Computed values

Calculations on the etch step (*O)2SiF2 + HCl(g) → (*O)SiClF2 + *OH (HCl breaking the Si-O back bond; once the site has reacted with 2 HF) on bare α-quartz SiO2(0001), closed by siloxane bridges (1.44 nm² cell) with HSE06-D3(BJ)//r2SCAN+rVV10 (remark: not checked against measurements) yield a pre-reaction adsorption energy (negative = favorable) of -0.24 eV, a reaction energy ΔEr (product relative to isolated reactants) of 0.23 eV and a reaction energy ΔE at the best site identified (product minus isolated reactants) of -0.06 eV.

Calculations on one additional Cl atom incorporated in an amorphous TiSi matrix (one supercell, highest-energy transition state of the easiest percolating path, with Ti atoms at 2.18, 2.24 and 2.35 Å, ZPE not included) with r2SCAN (remark: not checked against measurements; a site's energy may be too low, if the glass itself settled; a most stable site has a host atom moved to another place, and a lower one may have been missed; one hop may have a higher saddle; for H in metallic glasses such barriers are mostly above the measured ones; a learned potential made the glass) yield a diffusion barrier of 3.08 eV.

With binary-encounter-Bethe (BEB) theory on G0W0 levels//ωB97X-D3(BJ), we obtain for gaseous GaF2(OH) (name: difluoro(hydroxo)gallium) (remark: not checked against measurements) a total electron-impact ionization cross section Q_ion(200 eV) of 6.48 Å², a total electron-impact ionization cross section Q_ion(500 eV) of 4.42 Å² and a total electron-impact ionization cross section Q_ion(1000 eV) of 2.89 Å².

Calculations on Ir on Zr's site in monoclinic ZrO2 (P21/c) (charge -2, spin 1/2, about C1 symmetry, nucleus: Zr with 7 O at 2.03 to 2.29 Å, 3.81 Å from the atom with the most spin) with DD-PBE0 on HSE06 geometries (remark: not checked against measurements; this charge is never the stable one) yield an e²qQ/h (⁹¹Zr) of -26.4 MHz.

Calculations on a gallium vacancy near the interface of SiO2 with the two polar faces of Al0.25Ga0.75N (interface 1 (SiO2 against metal-polar (0001) Al0.25Ga0.75N), 5.8 Å into Al0.25Ga0.75N, bonded to 4 N) with HSE06 (remark: one site in one model; not converged with the cell's size; an unsure charge correction; this method missed its lab check) yield an E(-1/-2) − EV, with EV of Al0.25Ga0.75N of 1.70 eV, an Ec − E(-1/-2), Al0.25Ga0.75N of 2.02 eV, a Fermi level above the amorphous SiO2 VBM at which charge states -1 and -2 have equal formation energy of 2.59 eV, a trap level (-1/-2) below EC of a-SiO2 of 4.88 eV, an E(-2/-3) − EV, with EV of Al0.25Ga0.75N of 2.15 eV and an Ec − E(-2/-3), Al0.25Ga0.75N of 1.57 eV.

Calculations on Fe solute substituting for Ta at the edge dislocation with Burgers vector 1/2⟨111⟩ in cubic Ta (Im-3m) (dislocation with b = 1/2⟨111⟩ lying along ⟨112⟩ in the (110) slip plane, defect–image distance 8.0 Å along the line) with PBEsol yield a distance between Fe and its closest neighboring atom in the bulk of 2.75 Å and a q_Löwdin(Fe), bulk of 0.37 e.

With r2SCAN, we obtain for interstitial Au in Si2N2O (Cmc21) (in the lowest form on its migration path) (remark: a rival form or path lies close; not checked against measurements) a relaxation volume (charge state -1, electron reservoir at the VBM) of 15.7 Å^3 and a charge-state -1 relaxation volume, Fermi level pinned to the conduction band edge of 5.0 Å^3.

With r2SCAN, we obtain for a hydrogen interstitial complexed with scandium replacing silicon (H_i–Sc_Si) in 4H-CSi (4H polytype, charge -2, on the Si site with 4 C at 1.88 to 1.89 Å, atom: Sc with 1 H at 1.84 Å and 4 C at 2.12 to 2.16 Å, part of the defect) a ground-state Bader charge of Sc of 1.70 e.

Calculations on iridium replacing germanium (IrGe) in cristobalite-like GeSe2 (I-42d) (at the chemical-potential limit giving the lowest formation energy, Δμ(Ir) = -1.35 eV, Δμ(Ge) = -0.9 eV (elemental references)) with r2SCAN+rVV10 with HSE06 band edges (remark: not checked against measurements) yield a midgap formation energy of 2.38 eV.

With HSE06, we obtain for zinc replacing aluminum complexed with zinc replacing aluminum (ZnAl–ZnAl) in wurtzite AlN (P6_3mc) (charge 0, spin 1, about Cs symmetry, nucleus: N with 3 Al at 1.85 to 1.89 Å and 1 Zn at 1.97 Å, 3.24 Å from the atom with the most spin, mean of 2 alike) (remark: sensitive to the k-mesh) a ¹⁴N Fermi contact hyperfine constant of 1.56 MHz, a nitrogen-14 anisotropic hyperfine parameter (A∥ − a)/2 of 1.66 MHz, a ¹⁴N NQCC of 0.96 MHz, a quadrupolar asymmetry parameter ηQ of 0.46, a site spin magnetisation (Voronoi-cell integration) of 0.061 electrons and an atomic s spin population ρs (PAW sphere) of 0.002 electrons.

Calculations on Ag on Mg's site in MgO (Fm-3m) (charge 0, spin 1/2, about D4h symmetry, nucleus: Ag with 6 O at 2.14 to 2.26 Å, part of the defect and with the most spin) with DD-PBE0 on HSE06 geometries yield a site spin magnetisation (Voronoi-cell integration) of 0.534 electrons.

With RPBE + harmonic transition-state theory on rescaled r2SCAN geometries and vibrations, we obtain for migration of the phosphorus interstitial in hexagonal Si2Ta (P6_222) (via kick-out of Si by P, along the fastest diffusion direction, [001]) (remark: not checked against measurements; one saddle of the network is mostly a move of host atoms, with an assumed prefactor; most of the impurity would be trapped at vacancies, so a measured diffusivity would be lower) a log10 of the diffusion coefficient in m²/s at 100 °C of -14.9, a log10 of the diffusion coefficient in m²/s at 400 °C of -11.1, a log10 of the diffusion coefficient in m²/s at 800 °C of -9.4, an activation energy for diffusion from the Arrhenius slope at 400 °C of 0.63 eV and a log₁₀[D₀/(m² s⁻¹)] at 400 °C of -6.4.

Calculations on a freestanding 4.06 nm thick membrane with (110) surface orientation, made of cubic AlSc (Pm-3m) (17 atomic layers thick, [001] transport direction, T = 300 K) with r2SCAN (remark: not checked against measurements) yield a ballistic-limit G/W (chemical potential shift Δμ = -0.2 eV) of 19.5 G₀/nm, a ballistic-limit G/W (chemical potential shift Δμ = -0.1 eV) of 19.2 G₀/nm, a ballistic-limit G/W (chemical potential shift Δμ = +0.1 eV) of 18.9 G₀/nm and a ballistic-limit G/W (chemical potential shift Δμ = +0.2 eV) of 19.8 G₀/nm.

Calculations on an O atom (bonded to 3 Ga at 1.85 to 1.95 Å) in amorphous indium-gallium oxide (1:5 In:Ga) (no defects, quench #3) with HSE06 on r2SCAN geometries (remark: such values missed their lab check; a learned potential made the glass) yield a ¹⁷O C_Q of 7.42 MHz.

With r2SCAN + harmonic transition-state theory, we obtain for Br migration by the interstitial mechanism in Pd (Fm-3m) (under 1 bar of Br2, as if the solution stayed dilute and no compound formed) (remark: not checked against measurements; run without spin, though r2SCAN would give the crystal moments; the small cell strains the interstitial, raising its energy; the small cell strains the saddle, raising its energy; the barrier differs much at the rougher settings that chose the path) a log10 permeability in atoms/(m·s) at 100 °C of -41.4, a log10 permeability in atoms/(m·s) at 400 °C of -14.9 and a log10 permeability in atoms/(m·s) at 800 °C of -2.6.

Calculations on a missing zinc atom complexed with lithium replacing zinc (VZn–LiZn) in wurtzite OZn (charge -1, spin 1, about C1 symmetry, nucleus: Zn with 4 O at 1.93 to 2.01 Å, 3.97 Å from the atom with the most spin) with r2SCAN on HSE06 geometries yield an eQV_zz/h (⁶⁷Zn) of 10.3 MHz and a site spin magnetisation (Voronoi-cell integration) of 0.013 electrons.